Calculated properties

Crystal & Symmetry & Theory & Absorption cross section per particle volume (C$_{abs}$/V) for a small sphere immersed in water, 400 to 700 nm [μm²/μm³] & Absorption cross section per particle volume (C$_{abs}$/V) for a small sphere immersed in water, 700 to 1350 nm [μm²/μm³] \\
\hline
Zr$_{2}$PdAl$_{6}$ intermetallic & P-3m1, #164 & DFT (r2SCAN) & 12 & 4.2 \\
Ag$_{3}$Zn$_{2}$In$_{2}$ intermetallic & P-1, #2 & DFT (r2SCAN) & 8.8 & 2.6 \\
rhodium indium carbide (Rh$_{3}$InC) & Pm-3m, #221 & DFT (r2SCAN) & 14 & 3.7 \\
CaMgAuGa intermetallic & Amm2, #38 & DFT (r2SCAN) & 17 & 6.2 \\